Calculated properties

| crystal | case | functional | shortest bond from adsorbate B to surface Rh [Å] |
|---|---|---|---|
| B2H6 adsorbate on the clean (111) surface of rhodium | coverage 1.01 per nm², reacted: split into B2H5 (on Rh) and H (on Rh), 2 B-H bonds opened | rev-vdW-DF2 | 2.15 |